Calculated properties

Within r2SCAN, the (20-21) surface of Mg2Cu3Si (space group P63/mmc) is found to have a specific surface energy of 1.48 J m⁻².
Within PBEsol, a (01$\bar{1}$2)-oriented surface of LaB$_{2}$C (space group #166) is found to have a specific surface energy of 1.31 J m⁻².
Within r2SCAN, a (1 0 0)-oriented surface of V$_{3}$Zr$_{2}$ScN$_{3}$ (space group #25) is found to have a specific surface energy of 1.46 J m⁻².
Within r2SCAN, the (001) surface of ScMoGaGe3 (space group C2) is found to have a specific surface energy of 1.27 J m⁻².
A (0 1 0)-oriented surface of Ta$_{16}$CrZn$_{7}$O$_{48}$ (space group #65) was studied in r2SCAN (remark: may be polar), where its specific surface energy equals 1.15 J m⁻².
The (10-13) surface of HfNi3 (space group P63/mmc) (no spin) was studied in r2SCAN, where its specific surface energy equals 2.56 J m⁻².
A (1 0 $\bar{1}$)-oriented surface of CsGa$_{4}$O$_{4}$H$_{3}$F$_{8}$ (space group #1) was studied in r2SCAN, where its specific surface energy equals 0.65 J m⁻².
The (111) surface of Ni20GaGe2B6 (space group Fm-3m) (no spin) was studied in r2SCAN, where its specific surface energy equals 2.01 J m⁻².
A (11$\bar{2}$0)-oriented surface of W$_{4}$K$_{2}$O$_{13}$ (space group #147) was studied in r2SCAN (remark: perhaps lowered by a distortion), where its specific surface energy equals 0.80 J m⁻².
Within r2SCAN, a (1 1 0)-oriented surface of beta-NaFeO2-type ZnGeN$_{2}$ is found to have a specific surface energy of 1.80 J m⁻².
Within r2SCAN+rVV10, a (0001)-oriented surface of C$_{17}$H$_{23}$ (space group #147) is found to have a specific surface energy of 0.04 J m⁻².
A (0001)-oriented surface of TaSnS$_{4}$ (space group #156) was studied in r2SCAN, where its specific surface energy equals 0.03 J m⁻².
A (0 0 1)-oriented surface of CaBAsO$_{5}$ (space group #15) was studied in r2SCAN (remark: may be polar), where its specific surface energy equals 1.59 J m⁻².
A (0 0 1)-oriented surface of PdBa$_{2}$HO$_{2}$ (space group #71) was studied in r2SCAN+rVV10, where its specific surface energy equals 0.71 J m⁻².
Within r2SCAN, the (001) surface of Ca2TaN3 (space group C2/c) is found to have a specific surface energy of 1.16 J m⁻².
Within PBEsol, a (0 0 1)-oriented surface of Be$_{4}$Cu$_{9}$Mg$_{8}$ (space group #1) is found to have a specific surface energy of 0.96 J m⁻².
A (0 0 1)-oriented surface of LiKGe$_{2}$O$_{5}$ (space group #14) was studied in r2SCAN, where its specific surface energy equals 0.38 J m⁻².
A (0 0 1)-oriented surface of TiGa$_{2}$Li$_{2}$GeO$_{8}$ (space group #17) was studied in r2SCAN, where its specific surface energy equals 1.27 J m⁻².
A (1 0 0)-oriented surface of CoGeSb (space group #14) was studied in r2SCAN, where its specific surface energy equals 1.03 J m⁻².
A (3 1 4)-oriented surface of NiBF$_{5}$ (space group #82) was studied in r2SCAN+U, where its specific surface energy equals 0.35 J m⁻².
Within r2SCAN, a (0 1 0)-oriented surface of jeppeite (Ti$_{6}$K$_{2}$O$_{13}$) is found to have a specific surface energy of 0.83 J m⁻².
Within r2SCAN, a (2 1 0)-oriented surface of L21 TiFe$_{2}$Ge (no spin) (remark: may be polar) is found to have a specific surface energy of 3.05 J m⁻².
Within r2SCAN+rVV10, a (10$\bar{1}$3)-oriented surface of BiCsTe$_{2}$ (space group #194) is found to have a specific surface energy of 0.33 J m⁻².
A (1 1 2)-oriented surface of Zn$_{2}$Hf$_{2}$GeSi (space group #12) was studied in r2SCAN, where its specific surface energy equals 1.11 J m⁻².